First-principles data

formula	symmetry	functional	remark	energy of mixing from Ti3MoRu2 and Si3MoRu2 in the P4/mmm structure [meV/atom]
Mo₂Ru₄Si₃Ti₃	No. 139	WC	doubtful: it includes the strain energy of another functional's geometry	-140.0